Computed values

Task: estimate the PET-MAD-S 1.6 (machine-learned potential) result for Al3GaAs3Sb (space group P3m1, #156) (+2.4% biaxial strain in the (0001) plane).
Answer: cell volume per atom 25 Å^3/atom

Q: What does rVV10 give for Zn2SiGeSe6 (space group R3) (remark: without LO-TO splitting)?
A: The ω_max(Γ) is 319 cm^-1.

Task: estimate the r2SCAN result for In2Bi2SrBa3S10 (space group Cm, #8).
Answer: average ε∞ 6.209 and polarization-averaged long-wavelength refractive index 2.492

Q: What does PBEsol give for MgNi3S4 (space group P-43m) (on the lattice of MnNi3S4)?
A: The frequency of the lowest Γ-point optical mode (negative values denote imaginary frequencies) is 100.4 cm^-1.

Q: What does r2SCAN give for SrAg2GaSi (space group C2)?
A: The theoretical E_gap is 0.0 eV.

Task: estimate the HISS result for intermetallic HfAuCuAl (space group F-43m, #216).
Answer: cell volume per atom 16 Å^3/atom

Task: estimate the HSE06 result for scandium gallium aluminum nitride (ScGaAl2N4) (space group Cmmm, #65) (+1% biaxial strain in the (100) plane).
Answer: theoretical minimum direct band gap 3.592 eV

Task: estimate the DD-r2SCANH+SOC result for tantalum niobium cobalt silicide (TaNbCo2Si2) (space group P-4m2, #115) (+0.75% biaxial strain in the (001) plane) (remark: doubtful: the step to a band edge, which was taken from another method's bands, may not hold here).
Answer: theoretical E_gap 1.3 eV